formula; symmetry; system; theory; remark; ¹⁷⁷Hf isotropic hyperfine parameter a_iso [MHz]; ¹⁷⁷Hf dipolar HFC A_dip (A∥ = A_iso + 2A_dip) [MHz]
monoclinic HfO2; P21/c; vanadium (V, which isn't a vacancy) on Hf's site, charge +2, spin 1/2, about C1 symmetry, nucleus: Hf with 7 O at 2.01 to 2.29 Å, 2.14 Å from the atom with the most spin; DD-PBE0 on HSE06 geometries; "hardly checked against measurements for such a metal; a lower, rearranged state exists; the isotropic part lacks core polarization"; -17.6; -0.70